DFT results

Within PBEsol, K2SnGeBr6 (space group Pm) is found to have a calculated band gap Eg of 2.2 eV.
molybdenum diselenide (MoSe2) (space group Pa-3) (on the lattice of RuSe2) was studied in PBEsol, where its calculated band gap Eg equals 0.0 eV. In the lab, unstrained MoSe2 (P63/mmc) shows a band gap of 1.09 eV.
Ag2AlGaS4 (space group I-4) was studied in PBE0@PBE, where its calculated band gap Eg equals 3.3 eV.
ordered Ge0.5Si0.5O2 (space group P21) (+1.5% uniaxial strain along [100], other dimensions held) was studied in HSEsol, where its calculated band gap Eg equals 6.4 eV.
Te (space group C2/m) (at 4 GPa) was studied in r²SCAN, where its calculated band gap Eg equals 0.0 eV. Measurements on Te (P3121) at ambient pressure find a band gap of 0.32 eV (300 K, direct).
CaPbZr2O6 (space group I-42m) was studied in HSEsol, where its calculated band gap Eg equals 4.4 eV.
Within HSE06@PBE, CdZnGa4O8 (space group F-43m) (at 5 GPa) is found to have a calculated band gap Eg of 3.8 eV.
Within optB88-vdW, CrVS4 (space group P2/m) (-4.5% biaxial strain in the (001) plane) is found to have a calculated band gap Eg of 0.0 eV.
wurtzite GaAs (space group P63mc) was studied in GW (G₀W₀@PBE), where its calculated band gap Eg equals 0.8 eV. In the lab, GaAs (phase not stated) shows a band gap of 1.43 eV (near room temperature).
Within PBEsol, TiNb2N3 (space group P4/mmm) is found to have a calculated band gap Eg of 0.0 eV.
NaNbS2 (space group P63/mmc) (-3.6% biaxial strain in the (10-10) plane) was studied in GW (G₀W₀@PBEsol), where its calculated band gap Eg equals 1.1 eV.
Within PBEsol, Al3As2Sb (space group P3m1) is found to have a calculated band gap Eg of 0.4 eV.